Calculations on TiMnIr2Br12 (space group C2) with DFT (LDA) (remark: doubtful: it includes the strain energy of another functional's geometry) yield an energy of mixing from TiIrBr6 and MnIrBr6 in the C2/c structure of -23.10 meV/atom.